First-principles data

compound	space group	case	functional	remark	result
Bi4O12Ti3	I4/mmm	-	r2SCAN	-	average voltage vs. Li down to 1.5 V 2.19 V; Li storage capacity down to 1.5 V 275 mAh/g; volumetric change when discharged against lithium to a 1.5 V cut-off 73 %; fraction of the capacity that full reduction of Bi could account for 100 %
Gd2Mo2O7	Fd-3m	(111) surface	r2SCAN	-	surface energy γ 1.12 J/m^2
BaPdS2	Cmcm	-	HSE06	-	calculated bandgap energy 1.31 eV
Fe8O9	P-1	-	r²SCAN+U	-	E(trial's own order) − E(lowest order found, collinear or not) 0.0 meV per magnetic atom; energy gain of noncollinear order at fixed geometry 0.0 meV per magnetic atom; stabilisation energy of non-collinear magnetic order with respect to the lowest-energy collinear order 0.0 meV per magnetic atom; energy gain of noncoplanar order over the lowest coplanar or collinear state 0.0 meV per magnetic atom; energy of the FM state above the lowest magnetic order (collinear or noncollinear) 49 meV per magnetic atom; net magnetization μ₀M with unconstrained spin directions 0.00 T
Ni3Sb	Pmmn	-	PBEsol	-	shear elastic modulus 60 GPa; E 164 GPa
C4N4S3	Pbcn	(001) face	r²SCAN+rVV10	-	surface energy γ 0.16 J/m^2
GaPS2Se2	P222	-	HSE06	-	calculated Eg (direct) 3.10 eV; ρ 2.60 g/cm3; formation energy with respect to competing phases 17 meV atom⁻¹
F7LiMn2	C2/c	-	r²SCAN+U	the magnetic order is undecided	net spin moment 0.80 μ_B/atom
FeO6V2	C2/c	-	r²SCAN+U	-	V/N 13.6 Å³/atom
ClKO2	Cmcm	-	AFQMC on cohesion (against r²SCAN)	-	AFQMC correction to E_coh -0.05 eV per atom
AlMg3	I4/mmm	ISPIN = 1	r2SCAN	-	E_form 0.02 eV per atom
V8Al3	C2/m	-	r2SCAN	-	highest magnetic moment on any atom 0.82 μ_B; saturation magnetisation μ_0M_s 0.00 T; magnitude of the spin polarisation P at the Fermi energy 0.00 %; E(lowest non-FM order) − E(FM) -9 meV per magnetic atom
Cd2TeSe	P-4m2	-	r²SCAN+rVV10	-	bulk modulus K 48 GPa
SiY3	Pnma	(111) face	r2SCAN	-	surface energy γ 1.14 J/m^2
Ba2CaP2	P21/c	-	HSE06	-	calculated bandgap energy 2.18 eV
BrCoTm	P-3m1	-	r²SCAN+rVV10	-	V/N 22.8 Å³/atom